DFT-PBEsol predicts that the (100) face of Cu₂AgMg (I4̄m2) (3.8-Å-thick slab) has a WF of 3.85 eV. r2SCAN+D3(BJ)-ATM gives the neutral Li interstitial (Liᵢ) in VNbI₆ (P3̄1m) (24-atom supercell) (remark: doubtful: the run may have ended in a false, metastable or unconverged electronic or spin state) a net μ_spin per cell of 7 μ_B. DFT-PBEsol predicts that Ta substituting for Ti in C40 TiSi2 (P6222) (11.1% Ta) has a N(E) within ~0.4 eV of EF of 0.384 states/eV per atom. DFT-HSE06 predicts that a neutral Mo vacancy (V_Mo) (6-fold site) in MoZrCN (P3) (36-atom supercell) has a N(E) within ~0.4 eV of EF of 0.257 states/eV per atom.